Computed values

Q: What does GGA-PBE give for NaLi2F3 (space group I4/mmm) (+2% uniaxial strain along [001], other dimensions held) (remark: doubtful)?
A: The directionally averaged hole effective mass (harmonic mean) is 2.401 mₑ.

Task: estimate the PBE+D3(BJ) result for LiAlSn2P4 (space group I-4, tetragonal).
Answer: computed smallest direct gap 1.290 eV